According to r²SCAN+rVV10, the TiN/Al0.67Sc0.33N/TiN stack in short circuit ((0001)-oriented wurtzite film, Ti-terminated (111) electrodes) (8 cation planes thick, ordered alloy with zigzag chains of the rarer cation, rock-salt TiN strained to fit the film, abrupt single-domain model, with Nb in place of the metal of the electrode's first plane at its top interface, polarized away from the top interface) (remark: not checked against measurements) has an average out-of-plane polar cation–anion displacement in the bulk of 0.50 Å. At the HSE06 ΔSCF on r²SCAN+rVV10 geometries level, an F atom (in C4F6; bonded to C; one of 6 alike) of reacted hexafluorobutadiene (turned into C4H4F6N2 (with H4N2 from the slab, on Si)) on Si(100)-(2×1) slab with one NH2 at the same end of every dimer in a row and one H at the opposite end (coverage 0.85 per nm²) (remark: its lab check passed, but had no case like this; other products may be lower) shows a binding energy Eb of the fluorine 1s level with respect to the vacuum level of the surface without adsorbates (calibrated to one measured line) of 691.00 eV.